With DFT-r2SCAN, we obtain for a v_{In}^× center in Zr7In (Fm-3m, #225) (32-atom cell) a N(E) within ~0.4 eV of E_F of 1.359 states/eV per atom. With TM, we obtain for the (11-20) LaPdAuAg surface (R3m, #160) (11.5 Å film) an electron work function of 3.79 eV. Calculations on the (10-10) MgCd2Se3 surface (P-3m1, #164) (13.7 Å film) with DFT (LDA) yield an ionization potential of 5.88 eV. Calculations on Ca2RuZn6 (P-3m1, #164) with DFT-PBEsol (remark: without LO-TO splitting) yield an ω_max(Γ) of 227 1/cm.